ordered Hf0.5Ti1.5Sb (I4mm) / r²SCAN / cell volume per atom 19.5 Å³/atom
Ca4AuCd3 (001) (Pmm2) / RPBE / DFT (RPBE) adsorption energy for N* -0.13 eV
KScO2 (R-3m) / Slack's formula on r2SCAN+rVV10's elastic constants / κ_L (Slack, 300 K) 33.3 W/(m·K)
Bi3PdGe6O18 (P1) / HSE / calculated band gap 2.24 eV
CoAl31Bi16Sb16 (C2) / r2SCAN+rVV10 / formation energy per atom -0.07 eV per atom
chalcopyrite ZnGeSb2 / the study of doping limits (r2SCAN, against HSE06's band edges) / depth of the n-type pinning level below the bottom of the conduction band 0.05 eV / lowest Fermi level attainable by p-type doping, referenced to the VBM -0.48 eV / lesser of the p-type doping limit above E_V and the n-type doping limit below E_C -0.48 eV
ZnBeGe2N4 (I-4) / r²SCAN / density 5.59 g/cm3 / energy above the convex hull of competing phases 38 meV atom⁻¹ / cohesive energy (E_coh) 4.54 eV per atom
Y2SiSe (I41/amd) / r2SCAN+rVV10 (remark: 83% if the elements aren't told apart) / fraction of the Wulff shape covered by the predominant {hkl} family 54 %
ordered In0.75Ga0.25P (I-42m) / r2SCAN+rVV10 / density 4.65 g/cm3 / energy above the convex hull of competing phases 11 meV atom⁻¹ / cohesive energy (E_coh) 3.53 eV per atom
BaCrN2 (Cmce) / r²SCAN / density 5.55 g/cm3 / energy above the convex hull of competing phases 31 meV atom⁻¹ / cohesive energy (E_coh) 4.74 eV per atom / DOS at the Fermi level 0.21 per eV per atom
HfZrCu2Ga2 (Pmc21) / r²SCAN / formation energy per atom -0.47 eV per atom
Zn3MoN4 (Pmn21) / G0W0 with the Bethe-Salpeter equation (from r2SCAN) / G0W0-BSE energy of the first direct exciton 3.26 eV / calculated electron–hole binding energy counted in the optical gap E_opt 0.31 eV
Ta2As4O15 (100) (P21) / r²SCAN / VBM depth below vacuum 8.54 eV
ScGe (Cmcm) / r2SCAN with the RPA's correction / RPA-corrected mean E_vac for a set of vacancies 1.81 eV
Ga4Al2O9 (P-3c1) / r²SCAN / density 5.70 g/cm3 / energy above the convex hull of competing phases 20 meV atom⁻¹ / cohesive energy (E_coh) 5.41 eV per atom
TiSn2O4 (P42/mbc) / r2SCAN+rVV10, averaged at 300 K / avg. m_h* 1.13 m_0